First-principles data

Crystal; System; Functional; Remark; log10(k/s⁻¹) from the adsorbed state at 300 °C; log10(k/s⁻¹) from the adsorbed state at 400 °C
hydroxylated α-Al2O3(0001), with 15.3 bridging OH per nm²; reaction O-H* + SiCl4 → O-SiCl3* + HCl (first ligand exchange), 1.37 nm² cell; transition-state theory on rev-vdW-DF2//r2SCAN+rVV10; r2SCAN+rVV10 missed its lab check on barriers; 5.4; 6.4